1. LiVPd2 (P4/mmm): mBEEF volume 13.3 Å³/atom